Relaxed structures from a DFT study of AlH3(N(CH3)3) adsorbed on Ru(0001) precovered with 2.5 acac per nm²

They can include metastable forms and reference structures, such as a clean host or a free molecule. Learned potentials proposed many of the starting structures, and made any amorphous part.

A slab (AlC23H40NO8Ru100), relaxed in rev-vdW-DF2 with the first 50 atoms held:
173
Lattice="13.5531 0 0 -6.7765 11.7373 0 0 0 25" pbc="T T F"
Ru 0 1.565 6
Ru 2.711 1.565 6
Ru 5.421 1.565 6
Ru 8.132 1.565 6
Ru 10.842 1.565 6
Ru -1.355 3.912 6
Ru 1.355 3.912 6
Ru 4.066 3.912 6
Ru 6.777 3.912 6
Ru 9.487 3.912 6
Ru -2.711 6.26 6
Ru 0 6.26 6
Ru 2.711 6.26 6
Ru 5.421 6.26 6
Ru 8.132 6.26 6
Ru -4.066 8.607 6
Ru -1.355 8.607 6
Ru 1.355 8.607 6
Ru 4.066 8.607 6
Ru 6.776 8.607 6
Ru -5.421 10.955 6
Ru -2.711 10.955 6
Ru 0 10.955 6
Ru 2.711 10.955 6
Ru 5.421 10.955 6
Ru 1.355 0.782 8.138
Ru 4.066 0.782 8.138
Ru 6.777 0.782 8.138
Ru 9.487 0.782 8.138
Ru 12.198 0.782 8.138
Ru 0 3.13 8.138
Ru 2.711 3.13 8.138
Ru 5.421 3.13 8.138
Ru 8.132 3.13 8.138
Ru 10.843 3.13 8.138
Ru -1.355 5.477 8.138
Ru 1.355 5.477 8.138
Ru 4.066 5.477 8.138
Ru 6.777 5.477 8.138
Ru 9.487 5.477 8.138
Ru -2.711 7.825 8.138
Ru 0 7.825 8.138
Ru 2.711 7.825 8.138
Ru 5.421 7.825 8.138
Ru 8.132 7.825 8.138
Ru -4.066 10.172 8.138
Ru -1.355 10.172 8.138
Ru 1.355 10.172 8.138
Ru 4.066 10.172 8.138
Ru 6.777 10.172 8.138
Ru 5.42 1.553 10.244
Ru 0 10.942 10.246
Ru -0.005 1.553 10.278
Ru 2.714 1.557 10.274
Ru 8.136 1.563 10.276
Ru 10.85 1.566 10.284
Ru -1.351 3.906 10.292
Ru 1.369 3.915 10.3
Ru 4.051 3.914 10.269
Ru 6.792 3.92 10.258
Ru 9.495 3.902 10.317
Ru -2.704 6.241 10.274
Ru 0.002 6.242 10.291
Ru 2.701 6.266 10.264
Ru 5.424 6.264 10.28
Ru 8.138 6.257 10.284
Ru -4.081 8.624 10.253
Ru -1.35 8.597 10.257
Ru 1.368 8.616 10.252
Ru 4.077 8.612 10.272
Ru 6.772 8.617 10.266
Ru -5.421 10.947 10.282
Ru -2.71 10.941 10.275
Ru 2.7 10.961 10.275
Ru 5.426 10.954 10.27
Ru 1.348 0.754 12.307
Ru 9.476 0.772 12.314
Ru 12.206 0.77 12.316
Ru 5.476 3.137 12.275
Ru -1.349 5.466 12.347
Ru 4.087 5.508 12.338
Ru -2.798 7.798 12.338
Ru 0.088 7.791 12.346
Ru 2.716 7.871 12.308
Ru 5.424 7.87 12.333
Ru 8.144 7.854 12.296
Ru -4.072 10.169 12.316
Ru 1.365 10.196 12.308
Ru 4.016 10.196 12.348
Ru 4.061 0.744 12.413
Ru 6.772 0.772 12.351
Ru 0.035 3.076 12.357
Ru 2.758 3.074 12.353
Ru 8.069 3.116 12.356
Ru 1.418 5.483 12.394
Ru 6.766 5.503 12.353
Ru 9.491 5.471 12.363
Ru -1.343 10.168 12.386
Ru 10.844 3.09 12.453
Ru 6.811 10.198 12.525
H 0.222 7.632 14.044
H -3.033 7.669 14.016
O 6.415 2.838 14.14
H -1.141 10.157 14.117
H 0.61 3.199 14.242
Al -1.389 8.41 14.212
O 5.667 8.196 14.334
C 6.276 1.471 14.36
O 3.202 2.768 14.37
C -1.532 3.902 14.416
O -1.354 5.217 14.393
C 6.659 9.104 14.416
C 4.9 0.952 14.524
C 3.576 1.49 14.54
O 9.404 5.326 14.484
C 4.236 5.352 14.497
O 1.837 5.48 14.475
O 6.604 5.57 14.46
O 3.95 10.475 14.471
H 4.104 4.245 14.559
C 10.693 3.325 14.657
C 2.999 6.061 14.66
C 6.328 10.534 14.659
H 1.536 0.877 14.835
H 8.21 7.609 14.769
H 2.204 8.076 14.787
C -0.329 3.123 14.891
H -1.862 11.693 14.962
H 8.288 1.246 15.122
H -0.548 2.07 15.094
C 9.635 4.223 15.061
C 5.534 5.671 15.104
C 4.987 10.833 15.096
H 10.703 2.36 15.171
C 7.865 8.579 15.179
H -4.856 9.296 15.16
H 7.1 11.057 15.227
C 2.525 0.7 15.293
C 2.953 7.433 15.285
H 3.922 7.94 15.28
H -4.054 11.356 15.283
C 7.266 0.934 15.385
H 0.477 11.571 15.399
H 0.066 3.629 15.794
H 7.771 3.712 15.944
H -2.139 6.224 16.124
N -1.48 8.23 16.246
H 7.561 8.389 16.229
H 2.478 1.065 16.339
C 8.803 3.914 16.276
H 0.188 6.921 16.261
H 2.609 7.295 16.329
H -3.447 7.421 16.285
H 7.023 1.315 16.399
C 4.784 11.496 16.436
H 10.562 0.213 16.489
H 0.586 8.653 16.471
H -2.894 9.792 16.49
H 12.336 0.512 16.637
C 5.628 5.898 16.588
C -2.44 7.154 16.625
H -1.184 10.3 16.629
C -0.126 7.861 16.738
H 9.184 3.057 16.844
H 8.772 4.808 16.919
H 6.662 6.115 16.88
H 4.972 6.725 16.893
C -1.905 9.509 16.872
H 5.278 4.992 17.112
H 4.86 10.732 17.23
H -2.43 7.034 17.722
H -0.152 7.743 17.835
H -1.96 9.384 17.966

A slab (AlC23H40NO8Ru100), relaxed in rev-vdW-DF2 with the first 50 atoms held:
173
Lattice="13.5531 0 0 -6.7765 11.7373 0 0 0 25" pbc="T T F"
Ru 0 1.565 6
Ru 2.711 1.565 6
Ru 5.421 1.565 6
Ru 8.132 1.565 6
Ru 10.842 1.565 6
Ru -1.355 3.912 6
Ru 1.355 3.912 6
Ru 4.066 3.912 6
Ru 6.777 3.912 6
Ru 9.487 3.912 6
Ru -2.711 6.26 6
Ru 0 6.26 6
Ru 2.711 6.26 6
Ru 5.421 6.26 6
Ru 8.132 6.26 6
Ru -4.066 8.607 6
Ru -1.355 8.607 6
Ru 1.355 8.607 6
Ru 4.066 8.607 6
Ru 6.776 8.607 6
Ru -5.421 10.955 6
Ru -2.711 10.955 6
Ru 0 10.955 6
Ru 2.711 10.955 6
Ru 5.421 10.955 6
Ru 1.355 0.782 8.138
Ru 4.066 0.782 8.138
Ru 6.777 0.782 8.138
Ru 9.487 0.782 8.138
Ru 12.198 0.782 8.138
Ru 0 3.13 8.138
Ru 2.711 3.13 8.138
Ru 5.421 3.13 8.138
Ru 8.132 3.13 8.138
Ru 10.843 3.13 8.138
Ru -1.355 5.477 8.138
Ru 1.355 5.477 8.138
Ru 4.066 5.477 8.138
Ru 6.777 5.477 8.138
Ru 9.487 5.477 8.138
Ru -2.711 7.825 8.138
Ru 0 7.825 8.138
Ru 2.711 7.825 8.138
Ru 5.421 7.825 8.138
Ru 8.132 7.825 8.138
Ru -4.066 10.172 8.138
Ru -1.355 10.172 8.138
Ru 1.355 10.172 8.138
Ru 4.066 10.172 8.138
Ru 6.777 10.172 8.138
Ru -0.012 1.564 10.281
Ru 2.708 1.565 10.273
Ru 5.411 1.56 10.275
Ru 8.127 1.563 10.274
Ru 10.844 1.563 10.273
Ru -1.364 3.91 10.269
Ru 1.356 3.91 10.269
Ru 4.064 3.904 10.291
Ru 6.776 3.912 10.293
Ru 9.489 3.907 10.281
Ru -2.707 6.249 10.281
Ru 5.415 6.244 10.271
Ru -0.001 6.255 10.265
Ru 2.708 6.251 10.279
Ru 8.146 6.252 10.265
Ru -4.072 8.62 10.281
Ru -1.357 8.609 10.263
Ru 1.363 8.624 10.267
Ru 4.071 8.605 10.272
Ru 6.768 8.618 10.271
Ru -5.415 10.942 10.291
Ru 0.003 10.944 10.281
Ru 2.716 10.944 10.275
Ru 5.433 10.947 10.252
Ru -2.725 10.961 10.286
Ru 1.328 0.759 12.326
Ru 6.796 0.784 12.304
Ru 9.454 0.8 12.296
Ru 12.21 0.765 12.314
Ru -0.01 3.097 12.305
Ru 8.122 3.094 12.324
Ru -1.31 5.469 12.332
Ru 1.371 5.479 12.303
Ru 6.798 5.499 12.302
Ru 2.731 7.805 12.295
Ru 5.434 7.803 12.302
Ru 8.113 7.827 12.327
Ru -4.089 10.153 12.332
Ru 2.691 3.124 12.354
Ru 5.447 3.121 12.358
Ru 4.072 5.493 12.368
Ru 9.522 5.456 12.363
Ru -2.767 7.804 12.369
Ru 0.1 7.779 12.356
Ru -1.353 10.223 12.381
Ru 1.398 10.206 12.392
Ru 4.043 10.18 12.432
Ru 6.773 10.169 12.396
Ru 4.048 0.762 12.481
Ru 10.843 3.085 12.467
O 6.795 6.989 13.997
H 0.306 7.649 14.055
H -2.918 7.705 14.076
H -1.164 10.322 14.098
Al -1.301 8.532 14.201
C 3.04 1.462 14.401
O 2.771 2.777 14.372
O -0.785 5.106 14.362
O 9.82 5.18 14.391
O 4.261 5.581 14.418
C 3.21 9.949 14.413
O 1.915 10.33 14.42
C 4.249 11.055 14.4
O 5.625 3.022 14.5
C 9.991 3.854 14.461
H 0.966 0.777 14.565
C 4.411 0.984 14.633
H 7.862 3.375 14.601
O 6.485 10.196 14.552
H 10.536 0.257 14.706
C 11.294 3.234 14.651
C -1.032 3.948 14.866
H 2.855 7.874 14.911
H 4.45 0.018 15.137
C 1.955 0.633 15.062
C 5.398 1.924 15.082
H 11.263 2.253 15.131
C 8.824 3.144 15.11
C 5.517 10.81 15.085
H -4.593 11.296 15.075
H 8.951 2.055 15.168
H 4.531 8.407 15.212
C 6.849 6.85 15.308
C 3.48 8.72 15.253
H 0.986 3.467 15.455
H 8.943 7.006 15.531
C 4.676 5.589 15.609
H 8.06 8.554 15.649
C -0.034 3.44 15.871
C 8.041 7.49 15.943
H 6.959 0.878 16.094
H 1.824 1.007 16.098
H 8.708 3.561 16.132
C 5.893 6.182 16.056
H -0.268 2.421 16.202
H -2.478 6.689 16.244
N -1.286 8.455 16.22
C 6.165 1.608 16.341
H 3.429 3.985 16.253
H -0.723 6.418 16.261
H 3.212 8.93 16.31
H -3.317 9.062 16.312
H 0.285 9.893 16.283
H 0.807 8.202 16.374
H -2.121 10.377 16.522
C 5.643 11.198 16.535
C 3.751 4.968 16.63
H 11.915 0.417 16.738
H 6.636 2.513 16.742
H 2.841 5.588 16.713
C -1.526 7.051 16.657
C 0.042 8.911 16.712
H -0.058 4.105 16.755
C -2.354 9.333 16.762
H 6.695 11.25 16.843
H 8.028 7.398 17.038
H 5.513 1.152 17.102
H 6.08 6.136 17.13
H 5.134 10.432 17.148
H 4.212 4.877 17.623
H -1.544 7.009 17.76
H 0.034 8.958 17.814
H -2.411 9.216 17.858

A slab (AlC23H40NO8Ru100), relaxed in rev-vdW-DF2 with the first 50 atoms held:
173
Lattice="13.5531 0 0 -6.7765 11.7373 0 0 0 25" pbc="T T F"
Ru 0 1.565 6
Ru 2.711 1.565 6
Ru 5.421 1.565 6
Ru 8.132 1.565 6
Ru 10.842 1.565 6
Ru -1.355 3.912 6
Ru 1.355 3.912 6
Ru 4.066 3.912 6
Ru 6.777 3.912 6
Ru 9.487 3.912 6
Ru -2.711 6.26 6
Ru 0 6.26 6
Ru 2.711 6.26 6
Ru 5.421 6.26 6
Ru 8.132 6.26 6
Ru -4.066 8.607 6
Ru -1.355 8.607 6
Ru 1.355 8.607 6
Ru 4.066 8.607 6
Ru 6.776 8.607 6
Ru -5.421 10.955 6
Ru -2.711 10.955 6
Ru 0 10.955 6
Ru 2.711 10.955 6
Ru 5.421 10.955 6
Ru 1.355 0.782 8.138
Ru 4.066 0.782 8.138
Ru 6.777 0.782 8.138
Ru 9.487 0.782 8.138
Ru 12.198 0.782 8.138
Ru 0 3.13 8.138
Ru 2.711 3.13 8.138
Ru 5.421 3.13 8.138
Ru 8.132 3.13 8.138
Ru 10.843 3.13 8.138
Ru -1.355 5.477 8.138
Ru 1.355 5.477 8.138
Ru 4.066 5.477 8.138
Ru 6.777 5.477 8.138
Ru 9.487 5.477 8.138
Ru -2.711 7.825 8.138
Ru 0 7.825 8.138
Ru 2.711 7.825 8.138
Ru 5.421 7.825 8.138
Ru 8.132 7.825 8.138
Ru -4.066 10.172 8.138
Ru -1.355 10.172 8.138
Ru 1.355 10.172 8.138
Ru 4.066 10.172 8.138
Ru 6.777 10.172 8.138
Ru 5.429 10.95 10.249
Ru -0.012 1.558 10.282
Ru 2.711 1.566 10.279
Ru 5.419 1.557 10.278
Ru 8.129 1.568 10.269
Ru 10.848 1.567 10.274
Ru -1.356 3.908 10.272
Ru 1.362 3.91 10.278
Ru 4.067 3.905 10.297
Ru 6.779 3.912 10.285
Ru 9.496 3.909 10.276
Ru -2.705 6.247 10.278
Ru -0.008 6.249 10.271
Ru 5.409 6.248 10.268
Ru 2.702 6.251 10.274
Ru 8.137 6.259 10.261
Ru -4.075 8.622 10.276
Ru -1.359 8.605 10.264
Ru 1.36 8.623 10.268
Ru 4.067 8.606 10.272
Ru 6.766 8.621 10.271
Ru -5.416 10.942 10.29
Ru 0.001 10.941 10.284
Ru 2.711 10.945 10.278
Ru -2.724 10.958 10.285
Ru 1.332 0.753 12.324
Ru 6.812 0.781 12.319
Ru 9.455 0.811 12.297
Ru 12.201 0.765 12.309
Ru 0.011 3.103 12.315
Ru 8.145 3.106 12.305
Ru -1.353 5.45 12.345
Ru 1.365 5.472 12.307
Ru 6.788 5.501 12.297
Ru 9.475 5.466 12.341
Ru 2.725 7.803 12.294
Ru 5.432 7.809 12.3
Ru 8.101 7.839 12.326
Ru -4.091 10.152 12.33
Ru 4.056 0.762 12.448
Ru 2.696 3.125 12.362
Ru 5.467 3.131 12.356
Ru 4.061 5.494 12.364
Ru -2.78 7.8 12.367
Ru 0.095 7.764 12.362
Ru -1.362 10.207 12.382
Ru 1.387 10.2 12.387
Ru 4.032 10.182 12.432
Ru 6.761 10.185 12.4
Ru 10.857 3.087 12.504
O 6.799 7.05 13.997
H 0.285 7.583 14.055
H -2.948 7.702 14.076
H -1.217 10.28 14.106
Al -1.313 8.491 14.207
O 2.763 2.84 14.406
C -1.717 3.791 14.415
O -1.458 5.107 14.366
O 9.219 5.301 14.444
O 4.305 5.628 14.4
C 3.185 9.943 14.409
O 1.885 10.308 14.414
C 4.205 11.063 14.4
H 0.986 0.746 14.474
C 3.037 1.547 14.512
O 5.638 3.062 14.466
O 6.458 10.255 14.548
C 4.367 1.024 14.64
H 0.385 3.164 14.577
H 10.479 0.259 14.706
C 5.584 1.79 14.701
C 10.469 3.288 14.672
H 2.854 7.864 14.898
H 4.434 0.016 15.045
C 1.923 0.699 15.083
H 7.707 1.602 15.073
H -0.813 1.937 15.135
C -0.599 3.011 15.078
C 9.443 4.218 15.063
C 5.473 10.834 15.089
H 10.443 2.338 15.216
H 4.521 8.419 15.208
C 3.466 8.716 15.245
H -4.579 11.378 15.188
H 6.819 0.068 15.251
C 6.813 6.989 15.315
C 6.762 1.154 15.409
H 8.88 7.4 15.525
C 4.689 5.649 15.601
H 7.822 8.813 15.722
H 7.557 3.976 16.047
C 7.931 7.743 15.966
H 1.642 1.126 16.066
H -0.457 3.417 16.102
C 5.867 6.306 16.063
H 3.469 4.015 16.212
H -1.044 6.3 16.22
N -1.266 8.413 16.23
H 0.502 9.611 16.215
C 8.628 3.98 16.307
H 3.189 8.918 16.302
H -2.714 6.869 16.392
H 0.771 7.862 16.365
H -3.191 9.299 16.36
H 6.645 1.353 16.494
H -1.818 10.435 16.548
C 5.583 11.194 16.547
C 3.77 4.997 16.606
H 2.849 5.6 16.694
C -1.677 7.06 16.697
C 0.125 8.69 16.684
H 11.832 0.397 16.769
H 8.897 3.043 16.81
C -2.19 9.432 16.791
H 6.632 11.268 16.862
H 8.789 4.822 17
H 6.023 6.306 17.143
H 7.94 7.606 17.057
H 5.093 10.402 17.142
H 4.229 4.902 17.599
H -1.59 7.013 17.796
H 0.144 8.775 17.784
H -2.243 9.321 17.887

A slab (AlC23H40NO8Ru100), relaxed in rev-vdW-DF2 with the first 50 atoms held:
173
Lattice="13.5531 0 0 -6.7765 11.7373 0 0 0 30" pbc="T T F"
Ru 0 1.565 6
Ru 2.711 1.565 6
Ru 5.421 1.565 6
Ru 8.132 1.565 6
Ru 10.842 1.565 6
Ru -1.355 3.912 6
Ru 1.355 3.912 6
Ru 4.066 3.912 6
Ru 6.777 3.912 6
Ru 9.487 3.912 6
Ru -2.711 6.26 6
Ru 0 6.26 6
Ru 2.711 6.26 6
Ru 5.421 6.26 6
Ru 8.132 6.26 6
Ru -4.066 8.607 6
Ru -1.355 8.607 6
Ru 1.355 8.607 6
Ru 4.066 8.607 6
Ru 6.776 8.607 6
Ru -5.421 10.955 6
Ru -2.711 10.955 6
Ru 0 10.955 6
Ru 2.711 10.955 6
Ru 5.421 10.955 6
Ru 1.355 0.782 8.138
Ru 4.066 0.782 8.138
Ru 6.777 0.782 8.138
Ru 9.487 0.782 8.138
Ru 12.198 0.782 8.138
Ru 0 3.13 8.138
Ru 2.711 3.13 8.138
Ru 5.421 3.13 8.138
Ru 8.132 3.13 8.138
Ru 10.843 3.13 8.138
Ru -1.355 5.477 8.138
Ru 1.355 5.477 8.138
Ru 4.066 5.477 8.138
Ru 6.777 5.477 8.138
Ru 9.487 5.477 8.138
Ru -2.711 7.825 8.138
Ru 0 7.825 8.138
Ru 2.711 7.825 8.138
Ru 5.421 7.825 8.138
Ru 8.132 7.825 8.138
Ru -4.066 10.172 8.138
Ru -1.355 10.172 8.138
Ru 1.355 10.172 8.138
Ru 4.066 10.172 8.138
Ru 6.777 10.172 8.138
Ru 0.016 1.574 10.275
Ru 2.711 1.559 10.259
Ru 5.433 1.565 10.284
Ru 8.126 1.566 10.253
Ru 10.852 1.574 10.256
Ru -1.354 3.914 10.328
Ru 1.34 3.903 10.28
Ru 4.063 3.907 10.276
Ru 6.759 3.916 10.256
Ru 9.488 3.91 10.266
Ru -2.707 6.263 10.28
Ru -0.008 6.26 10.291
Ru 2.716 6.258 10.282
Ru 5.415 6.266 10.272
Ru 8.12 6.272 10.261
Ru -4.064 8.613 10.286
Ru -1.361 8.607 10.278
Ru 1.358 8.6 10.287
Ru 4.069 8.598 10.279
Ru 6.771 8.606 10.287
Ru -5.411 10.95 10.255
Ru 2.701 10.949 10.259
Ru -2.721 10.961 10.268
Ru 0.006 10.956 10.277
Ru 5.429 10.956 10.268
Ru 4.095 0.797 12.311
Ru 9.513 0.789 12.327
Ru 12.177 0.771 12.291
Ru 2.749 3.096 12.302
Ru 5.418 3.112 12.312
Ru 8.162 3.176 12.333
Ru 4.084 5.43 12.343
Ru 6.816 5.474 12.302
Ru 9.435 5.499 12.306
Ru -0.001 7.836 12.344
Ru 2.746 7.814 12.34
Ru 8.127 7.828 12.316
Ru -1.378 10.199 12.313
Ru 4.103 10.21 12.324
Ru 6.785 10.18 12.301
Ru 1.334 0.787 12.446
Ru 6.784 0.784 12.425
Ru 0.005 3.079 12.39
Ru 10.759 3.119 12.368
Ru 1.371 5.442 12.357
Ru -1.388 5.474 12.41
Ru -2.727 7.838 12.364
Ru -4.069 10.206 12.384
Ru 1.356 10.186 12.351
Ru 5.468 7.811 12.473
O 9.223 2.814 14.1
H 2.006 5.607 14.161
C 9.077 1.424 14.347
O 3.096 7.783 14.342
C 1.18 1.678 14.435
O 0.193 2.603 14.406
O 0.009 7.664 14.381
C 4.348 8.228 14.424
O 1.28 10.425 14.372
H 3.862 10.379 14.387
C 0.769 0.242 14.465
C 7.632 1.049 14.495
O 4.364 5.234 14.457
C -0.101 6.365 14.488
O -2.756 7.682 14.456
O -4.218 10.379 14.51
C -1.38 5.702 14.617
C 0.43 11.428 14.573
C -2.623 6.423 14.715
C 5.481 7.338 14.671
H -1.363 10.186 14.709
H 13.27 0.168 14.782
H 2.835 3.056 14.815
C 1.121 5.597 14.894
H 8.822 6.071 14.946
H 6.988 1.794 14.984
H -1.366 4.693 15.04
C 5.293 5.943 14.968
C 4.446 9.624 14.985
H 5.479 9.968 15.107
C -5.143 10.979 15.113
H 3.192 1.355 15.212
C 2.402 2.119 15.217
H 0.9 4.566 15.183
H 6.34 7.802 15.162
C -0.863 11.027 15.24
H 5.212 0.13 15.328
H 11.032 1.218 15.277
H 6.818 4.524 15.433
H 9.835 4.654 15.398
C 9.771 5.751 15.406
C 9.97 1.035 15.509
H 1.626 6.168 15.693
H 3.044 11.723 15.786
C 6.182 5.254 15.968
H 3.919 9.638 15.957
H -0.63 10.627 16.244
H 2.101 2.33 16.263
H 9.7 1.661 16.383
H 6.823 5.952 16.52
H 9.768 6.113 16.452
C -5.33 10.678 16.573
H 5.556 4.683 16.67
H -4.791 9.763 16.847
H 7.156 10.591 16.827
H -4.936 11.52 17.168
H 10.305 3.742 18.465
H 8.729 2.112 19.42
H 8.134 4.494 19.394
C 10.748 3.878 19.468
H 11.575 3.169 19.601
H -2.418 4.9 19.565
C 9.208 2.262 20.404
C 8.626 4.613 20.375
H 10.034 1.55 20.523
N 9.734 3.641 20.519
H 9.027 5.63 20.467
H 8.474 2.091 21.201
H 7.896 4.445 21.176
H -2.47 5.417 22.249
H 11.741 2.753 22.305
Al 10.604 3.887 22.393
H 9.325 3.591 23.318
